Compound, Symmetry, System, Method, Remark, Result
AgHg2BSe4, I-4, -, GW (G₀W₀@HSE06), -, calculated band gap in the presence of spin-orbit coupling 0.85 eV; calculated lowest direct energy gap with spin–orbit effects 0.85 eV
CaAu intermetallic, Cmcm, -, r²SCAN, -, magnitude of the Au quadrupole coupling constant 187 MHz; highest Au NQR frequency 97.9 MHz
Ti2AuZn, Pmmm, 197Au Mössbauer spectrum, r²SCAN, -, gold quadrupole splitting Δ -1.84 mm/s; Au-site Vzz -17.0 ×10²¹ V/m²; η of the EFG at Au 0.37
titanium iridium selenide (TiIrSe4), C2/m, -, r2SCAN+rVV10, -, magnitude of the Ir quadrupole coupling constant 288 MHz; highest Ir NQR frequency 144 MHz
interface of AlxGa1−xN (x = 0.5) with InxAl1−xN (x = 0.25) on a (0001) GaN substrate, -, -, HSE06 + spin-orbit coupling, this method failed a lab check: barrier for holes, hole barrier from Al0.5Ga0.5N into In0.25Al0.75N -0.016 eV
Zr2PtCu intermetallic, Amm2, -, r²SCAN, -, convex hull distance ΔE_hull 20 meV/atom; cohesive energy Ec 5.90 eV atom⁻¹; DOS at the Fermi level 0.68 per eV per atom; bare Sommerfeld coefficient 6.40 mJ/(mol K²); formation energy with SOC -0.668 eV atom⁻¹
rhombohedral BaTiO3, R3m, "Cl on O's site, in the growth that favours it most", r2SCAN with HSE06 band edges, further charges may be stable, formation energy ΔEf with the Fermi level at the center of the bandgap 0.74 eV
a-Al0.8Sc0.2O1.5/GaN interface, -, -, r²SCAN, a learned potential made the glass, dielectric film density 3.161 g/cm^3; optical dielectric constant of the insulator 3.013
Cu2ZnSiSe2S2, Fmm2, -, r²SCAN, -, rms vibrational amplitude of copper along a single axis at T = 0 K 0.052 Å; rms vibrational amplitude of zinc along a single axis at T = 0 K 0.049 Å; rms vibrational amplitude of silicon along a single axis at T = 0 K 0.048 Å; rms vibrational amplitude of selenium along a single axis at T = 0 K 0.041 Å; rms vibrational amplitude of sulfur along a single axis at T = 0 K 0.049 Å
barium lanthanum chromium oxide (BaLa2Cr2O7), I4/mmm, -, r2SCAN + spin-orbit coupling, -, MCA constant -0.038 MJ/m³; magnetic anisotropy ΔE -0.019 meV per magnetic atom
amorphous Cu57Zr43, -, -, r²SCAN, a learned potential made the glass; the density missed its lab check, mean coordination by solid-angle shells 12.077; mean bond length by solid-angle shells 2.851 Å
chalcopyrite MgGeSb2, -, vacancy on the Ge sublattice, HSE, further charges may be stable, (2-/0) transition level above the valence band 0.76 eV; (2-/0) transition level below the conduction band 0.24 eV
Co2FeAl (110) (Fm-3m) on a Mg2GeO4 (110) (Fd-3m) substrate, -, -, r2SCAN+rVV10, -, interface dipole potential step ΔV 0.07 eV
LaHg3 intermetallic, P63/mmc, -, r²SCAN, -, Hg-site Vzz -12.7 ×10²¹ V/m²; η of the EFG at Hg 0.92
CuBSeS, Cc, "neutral vacancy on the B sublattice, B-rich", r²SCAN, "ends as Cu on B's site, 4.7 Å from a vacancy of Cu", formation enthalpy 0.60 eV
Ce(BH4)3, Fm-3c, -, r²SCAN, -, calculated direct gap Eg^dir 1.14 eV
a-Sb11Se16S73 (at.%), -, -, r²SCAN, -, ε(0) 6.652
rubidium hafnium sulfide (Rb5HfS4), Pmmn, -, r2SCAN+rVV10, -, convex hull distance ΔE_hull 74 meV/atom; cohesive energy Ec 3.70 eV atom⁻¹; ρ 3.15 g/cm^3; formation energy with SOC -1.380 eV atom⁻¹
YBO2Se, Cmc21, at 300 K, r²SCAN, -, ω at 50% κph accumulation (100 nm grains) 111 cm⁻¹; ω at 90% κph accumulation (100 nm grains) 679 cm⁻¹
monolayer Bi2Te3 on In(101), -, -, r2SCAN+rVV10 with HSE06 band edges, "this method failed a lab check: a barrier's change between two contacts, against spectra", n-type barrier height -0.915 eV; p-type barrier height 1.353 eV
BaPdAu intermetallic, P-6m2, -, r²SCAN, -, Au-site Vzz 29.7 ×10²¹ V/m²; η of the EFG at Au 0.00; magnitude of the Au quadrupole coupling constant 393 MHz; highest Au NQR frequency 196 MHz
Ba3W2O9, R-3c, "O vacancy, site 18e at 0.85 0 0.25, in the growth that favours it most", r2SCAN with HSE06 band edges, further charges may be stable, formation energy ΔEf with the Fermi level at the center of the bandgap -0.23 eV
tantalum chromium boride (Ta2CrB6), P6/mmm, -, r2SCAN + spin-orbit coupling, -, orbital contribution to the Cr magnetic moment with spins oriented along the c axis 0.019 μ_B; Cr orbital magnetic moment (spin quantization axis along a) -0.004 μ_B
interface of In0.125Al0.375Ga0.5N with GaN on a (0001) GaN substrate, -, -, HSE06 + spin-orbit coupling, the electron barrier from the first layer into the second missed its lab check, calculated Eg(In0.125Al0.375Ga0.5N) 3.436 eV
Ti39Al30W25Ta6 metallic glass (at.%), -, -, r²SCAN, a learned potential made the glass; the density missed its lab check, Young modulus 123.181 GPa
Sr2YIrO6, P21/c, -, r²SCAN, -, Ir-site Vzz -8.68 ×10²¹ V/m²; η of the EFG at Ir 0.88; magnitude of the Ir quadrupole coupling constant 171 MHz; highest Ir NQR frequency 96.0 MHz
MgF2 (100) (P42/mnm) on a C (110) (Fd-3m) substrate, -, -, r2SCAN+rVV10, -, W_sep 0.23 J/m^2; interface dipole potential step ΔV 0.13 eV
La2MnNiSi4, Amm2, -, r²SCAN, -, asymptotic Curie temperature 189 K
PuNCl, R-3m, -, r2SCAN+rVV10, -, saturation magnetization 0.79 T
manganese tungsten selenide (Mn2WSe4), P1, -, r²SCAN, -, rms displacement of Se along the a axis at 298 K 0.098 Å; rms displacement of Se along the b axis at 298 K 0.098 Å; 298 K rms displacement ⟨u_c²⟩^(1/2) of selenium atoms 0.097 Å
CaAu2Zn9 intermetallic, I41/amd, -, r²SCAN, -, Au-site Vzz 13.4 ×10²¹ V/m²; η of the EFG at Au 0.17; magnitude of the Au quadrupole coupling constant 178 MHz; highest Au NQR frequency 89.2 MHz
Ba2CdB6O12, R-3, for T = 300 K, r²SCAN, -, lattice contribution to the thermal conductivity with 100 nm grains 2.0 W/(m·K); anharmonic phonon linewidth as a percentage of phonon frequency (weighted by heat capacity) 2.6